compound & space group & functional & calculated largest E$_g$ near the Fermi energy [eV] & calculated electronic gap between occupied and empty levels [eV] \\
\hline
SnSi$_5$C$_6$ & P3m1 & HSE06 & 1.580 & 1.580 \\